LiYb2Fe2N3 [No. 15] by r²SCAN => average QTAIM charge of Li 0.84 e, average QTAIM charge of Yb 1.56 e, average QTAIM charge of Fe 0.50 e, average QTAIM charge of N -1.65 e
La6Pd2Sn [No. 71] by r²SCAN => average QTAIM charge of La 0.88 e, average QTAIM charge of Pd -1.67 e, average QTAIM charge of Sn -1.96 e
Cu2CoGeSe4 [No. 121] by r²SCAN => average QTAIM charge of Cu 0.43 e, average QTAIM charge of Co 0.77 e, average QTAIM charge of Ge 0.94 e, average QTAIM charge of Se -0.64 e
Ag2BiTe3 [Cmcm] by r2SCAN+rVV10 => average QTAIM charge of Ag 0.22 e, average QTAIM charge of Bi 0.72 e, average QTAIM charge of Te -0.39 e
Sr2YPt4Sn3 [P-4m2] by r²SCAN => average QTAIM charge of Sr 1.43 e, average QTAIM charge of Y 1.65 e, average QTAIM charge of Pt -1.39 e, average QTAIM charge of Sn 0.35 e
TaV2W2 [R-3m] by r²SCAN => average QTAIM charge of Ta 0.39 e, average QTAIM charge of V 0.70 e, average QTAIM charge of W -0.89 e
CaMgCo2F8 [No. 65] by r2SCAN+U => average QTAIM charge of Ca 1.68 e, average QTAIM charge of Mg 1.80 e, average QTAIM charge of Co 1.56 e, average QTAIM charge of F -0.82 e
Y3PdAg [No. 2] by r²SCAN => average QTAIM charge of Y 1.35 e, average QTAIM charge of Pd -2.26 e, average QTAIM charge of Ag -1.80 e
SrMg5Br12 [No. 12] by r2SCAN+rVV10 => average QTAIM charge of Sr 1.56 e, average QTAIM charge of Mg 1.71 e, average QTAIM charge of Br -0.84 e
Ca3Pd2Ge7 [No. 65] by r²SCAN => average QTAIM charge of Ca 1.39 e, average QTAIM charge of Pd -0.85 e, average QTAIM charge of Ge -0.35 e
YAg4 [No. 87] by r²SCAN => average QTAIM charge of Y 1.70 e, average QTAIM charge of Ag -0.43 e
Ag5SbO5 [No. 12] by r²SCAN => average QTAIM charge of Ag 0.57 e, average QTAIM charge of Sb 3.03 e, average QTAIM charge of O -1.18 e
PbThCl14 [No. 1] by r2SCAN+rVV10 => average QTAIM charge of Pb 1.70 e, average QTAIM charge of Th 2.60 e, average QTAIM charge of Cl -0.31 e
CuZnCoF6 [No. 15] by r2SCAN+U => average QTAIM charge of Cu 1.44 e, average QTAIM charge of Zn 1.52 e, average QTAIM charge of Co 1.55 e, average QTAIM charge of F -0.75 e
AgTiS2 [No. 166] by r²SCAN => average QTAIM charge of Ag 0.31 e, average QTAIM charge of Ti 1.75 e, average QTAIM charge of S -1.03 e
LaPt4Al6 [No. 187] by r²SCAN => average QTAIM charge of La 1.62 e, average QTAIM charge of Pt -3.25 e, average QTAIM charge of Al 1.89 e